When a neutral In vacancy (4-fold site) in InGaO3 in Cm (30-atom cell) is calculated with DFT (PBEsol), the total magnetic moment per cell is 3 μ_B and the largest local spin magnetic moment μ_spin is 0.728 μ_B.
We ran DFT-LDA on a Hg substitutional on Al in ordered Sc0.5Al0.5N in R-3m (1 in 8) (remark: doubtful) and found that its total magnetic moment per cell is 0.375 μ_B and its largest local spin magnetic moment μ_spin is 0.059 μ_B.
When a Cl substitutional on S in antifluorite Li2S in Fm-3m (12.5% Cl) is calculated with WC (remark: doubtful), the total magnetic moment per cell is 0.248 μ_B and the largest local spin magnetic moment μ_spin is 0.004 μ_B.
When a neutral Mn vacancy in Mn1 O1 in R-3m (28-atom cell) is calculated with r2SCAN meta-GGA, the total magnetic moment per cell is 3 μ_B and the largest local spin magnetic moment μ_spin is 4.443 μ_B.
When a N substitutional on O (next to 1 W) in ordered W0.5Mo0.5O3 in P4cc (1 in 24) is calculated with rSCAN (remark: doubtful), the total magnetic moment per cell is 1 μ_B.
We ran DFT (PBE) on a vanadium substitutional on Ge in ordered Sn0.5Ge0.5O2 in Cmmm (1 in 4) and found that its total magnetic moment per cell is 1 μ_B and its largest local spin magnetic moment μ_spin is 1.106 μ_B.
We ran DFT-LDA on a neutral Al vacancy (site 5 of 5) in GaAl5N6 in Cm (36-atom cell) (remark: doubtful) and found that its total magnetic moment per cell is 3.001 μ_B.
When a N substitutional on C (site 2 of 2) in 4H-SiC (under -1% of biaxial strain in the (0001) plane, 1 in 16) is calculated with DFT-LDA (remark: doubtful), the total magnetic moment per cell is 0.001 μ_B and the largest local spin magnetic moment μ_spin is 0.000 μ_B.
We ran DFT (PBE) on Hf substituting for La in LaLiOS in P4/nmm (25% Hf) (remark: doubtful) and found that its total magnetic moment per cell is 0.249 μ_B and its largest local spin magnetic moment μ_spin is 0.109 μ_B.
We ran DFT-LDA on a neutral Al vacancy (site 2 of 4) in Al4P3As in Cm (32-atom cell) (remark: doubtful) and found that its total magnetic moment per cell is 0.082 μ_B and its largest local spin magnetic moment μ_spin is 0.013 μ_B.
When a Sn substitutional on Sb (site 1 of 3) in a sheet of Bi1 Sb3 Se2 Te4 (1 in 6) is calculated with DFT (PBEsol) (remark: doubtful: the moment doesn't fit the electron count, so bands are partly filled on this k-mesh), the total magnetic moment per cell is 0.566 μ_B and the largest local spin magnetic moment μ_spin is 0.067 μ_B.
We ran PBE+D3(BJ) on an As substitutional on Se (site 3 of 5) in Mo3 S3 Se5 W1 in P3m1 (20% As) (remark: doubtful) and found that its total magnetic moment per cell is 0.436 μ_B and its largest local spin magnetic moment μ_spin is 0.202 μ_B.